Calculated properties

At the HSE06 level, Hf1 O8 Si2 Th1 in I-4m2, #119 (remark: doubtful: it includes the strain energy of another functional's geometry) shows a formation energy referenced to the I41/amd phases of ThSiO4 and HfSiO4 of 70.58 meV per atom.